−2.4%-strained GaN with In in channel plane 4, capped by 7 ML of AlN and then NbN by PBE (remark: planes in order from the GaN) => sheet density 18.3 10¹²/cm², mean barrier height 1.85 eV, least buckling of a nitride plane 0.61 Å, depth of the electron gas 8.20 Å, subband splitting 1.19 eV
Sc on nitride planes Al·Al·Al·Ga·Al·Ga·Al·Ga·Al·Ga·Al·Ga·Al on GaN at +0% strain, In in channel plane 6 by LDA (remark: planes in order from the GaN) => sheet density 24.2 10¹²/cm², mean barrier height 0.891 eV, least buckling of a nitride plane 0.54 Å, depth of the electron gas 11.3 Å, subband splitting 0.662 eV
−2.4%-strained GaN with In in channel plane 2, capped by 7 ML of AlN and then TiN by PBE (remark: planes in order from the GaN) => sheet density 14.4 10¹²/cm², mean barrier height 1.94 eV, least buckling of a nitride plane 0.61 Å, depth of the electron gas 3.82 Å, subband splitting 1.03 eV
NbC/AlN/GaN structure under −2% strain with a 13-monolayer AlN barrier and In in channel plane 4 by PBEsol (remark: planes in order from the GaN) => sheet density 23.0 10¹²/cm², mean barrier height 2.07 eV, least buckling of a nitride plane 0.59 Å, depth of the electron gas 7.84 Å
Hf on nitride planes Al·Al·Al·Al·Al·Al·Al·Al·Al·Al·Al·Ga on GaN at +0% strain, In in channel plane 3 by PBE (remark: planes in order from the GaN) => sheet density 29.1 10¹²/cm², mean barrier height 1.72 eV, least buckling of a nitride plane 0.57 Å, depth of the electron gas 5.79 Å, subband splitting 0.968 eV
TiC/AlN/GaN heterostructure under −2.4% strain with a 14-monolayer barrier and In in plane 2 of the channel by PBEsol (remark: planes in order from the GaN) => sheet density 18.8 10¹²/cm², mean barrier height 2.34 eV, least buckling of a nitride plane 0.60 Å, depth of the electron gas 3.62 Å, subband splitting 1.06 eV
Zr on nitride planes Al·Al·Al·Al·Al·Al·Al·Ga on GaN at +0.5% strain by LDA (remark: planes in order from the GaN) => sheet density 24.9 10¹²/cm², mean barrier height 1.41 eV, least buckling of a nitride plane 0.54 Å, depth of the electron gas 11.3 Å, subband splitting 0.299 eV